{"formula": "Rb3MnO4", "sg": "Cmc21, No. 36", "xc": "DFT-PBE", "net spin moment [μ_B/atom]": 0.00}
{"formula": "V3CoB4", "sg": "Immm", "xc": "DFT-PBE", "net spin moment [μ_B/atom]": 0.00}
{"formula": "Cs3Co4O8", "sg": "P-4", "xc": "r2SCAN+U", "net spin moment [μ_B/atom]": 0.07}
{"formula": "ilmenite FeTiO3", "sg": "R-3", "xc": "r2SCAN+rVV10", "net spin moment [μ_B/atom]": 0.80}
{"formula": "Li3Mn2NiAs3", "sg": "P4/nmm, No. 129", "xc": "DFT (r2SCAN)", "net spin moment [μ_B/atom]": 0.00}
{"formula": "LiCeAlGe2", "sg": "P3m1, No. 156", "xc": "DFT-PBE", "net spin moment [μ_B/atom]": 0.00}
{"formula": "KYO2", "sg": "R-3m, No. 166", "xc": "DFT-PBE", "net spin moment [μ_B/atom]": 0.00}
{"formula": "SnCl2", "sg": "R-3, No. 148", "xc": "r2SCAN+rVV10", "net spin moment [μ_B/atom]": 0.00}
{"formula": "Cs3TlPoS", "sg": "P-1, No. 2", "xc": "optB86b-vdW", "net spin moment [μ_B/atom]": 0.00}
{"formula": "OsPtBe2", "sg": "Fm-3m", "xc": "DFT-PBE", "net spin moment [μ_B/atom]": 0.00}
{"formula": "elpasolite K2NaScF6", "xc": "DFT (r2SCAN)", "net spin moment [μ_B/atom]": 0.00}
{"formula": "Mo9H11", "sg": "R-3m, No. 166", "xc": "DFT (r2SCAN)", "net spin moment [μ_B/atom]": 0.00}
{"formula": "KPdMoF6", "sg": "P4/nmm, No. 129", "xc": "r2SCAN+U", "net spin moment [μ_B/atom]": 0.00}
{"formula": "TlCdF3", "sg": "P3m1, No. 156", "xc": "DFT (r2SCAN)", "net spin moment [μ_B/atom]": 0.00}
{"formula": "MnSn2", "sg": "I4/mcm, No. 140", "xc": "r2SCAN+rVV10", "net spin moment [μ_B/atom]": 0.00}
{"formula": "LiTl2TaTe4", "sg": "I-42m, No. 121", "xc": "r2SCAN+rVV10", "net spin moment [μ_B/atom]": 0.00}